First-principles data

* α-Al2O3 (space group R-3c), Zn on Al's site next to interstitial H, net spin 0 μB at charge 0 and 1 μB at charge -1, in a metastable form at charge 0: r²SCAN (remark: one charge is never the lowest (negative U); this method missed its lab check) acceptor level (0/−1) above E_v 5.38 eV, acceptor level (0/−1) below E_c 1.77 eV